Calculated properties

SrAg2Bi2 (100) surface [P4/nmm], 9.5 Å thick film / r2SCAN / workfunction 3.9 eV
Au3Cu2 (001) surface [C2/m], 4.5 Å thick film / optB88-vdW (remark: doubtful: the k-mesh, or the interpolation on it, may be too coarse) / workfunction 5.0 eV
TaAu5, (10-10) surface slab, t_film ≈ 13 Å, surface ∥ parent {11-20}_hex, Hg replacing the outermost Au / LDA / workfunction 4.7 eV
PdAu [Pmma], (100) surface, 7.0 Å film / r2SCAN / workfunction 5.3 eV
BaZn, (110) surface slab, about 11 Å thick, with calcium in place of the outermost barium / r2SCAN / workfunction 3.0 eV
NiAuSnSb, (11-20) film, about 10 Å thick (on the ordered crystal's own axes), with In for the outermost Sn / PBEsol / workfunction 4.6 eV
HfRuSi (010) surface [Pnma], 4.0 Å thick film / mBEEF / workfunction 4.5 eV
Ni3CuAl3 (11-20) surface [R3m], 4.0 Å thick film / LDA / workfunction 4.3 eV
ordered TiIn0.8Ga0.2 (110) surface [P4/mmm], 8.3 Å thick film / r2SCAN+D3(BJ)-ATM / workfunction 4.2 eV
BaZnAlSi2 (100) surface [I-4m2], 6.7 Å thick film / HSE06 / workfunction 3.4 eV
TiNbRu3Al (010) surface [Amm2], 8.6 Å thick film / rMS-RPBEl / workfunction 4.5 eV
La3RhSe2, (001) surface slab, ca. 9 Å thick, in the ordered crystal's own setting / BLYP / workfunction 2.5 eV
Ca3Zn [Pnma], (010) surface, 14.9 Å film / OFR2 / workfunction 2.7 eV
LaY2Sc2, (101) surface slab, ca. 12 Å thick, in the ordered crystal's own setting / HSE06 / workfunction 3.0 eV
Cu5P2 (110) surface [Ibam], 10.2 Å thick film / PBEsol / workfunction 4.9 eV
Mn2Ga3 [P4/m], (110) surface, 8.5 Å film / HSE06 / workfunction 4.0 eV
Ti2W3 (0001) surface [R-3m], 9.1 Å thick film / TM / workfunction 3.6 eV
YZrGe [I4/mmm], (100) surface, 8.2 Å film / PBEsol / workfunction 3.4 eV
Ca3Pt2Au (100) surface [Cmmm], 9.8 Å thick film / r2SCAN / workfunction 2.7 eV
TaS2, isolated sheet / HISS / workfunction 5.2 eV
TiTaMoAl (110) surface [P4mm], 11.5 Å thick film / r2SCAN / workfunction 4.8 eV
Pd8InSn2 (001) surface [Immm], 12.1 Å thick film / PBEsol / workfunction 4.8 eV
PdCo3SiGe3 (010) surface [Cm], 3.6 Å thick film / r2SCAN / workfunction 4.8 eV
TiFeCoSn [F-43m], (110) surface, 8.5 Å film / r2SCAN (remark: doubtful) / workfunction 4.4 eV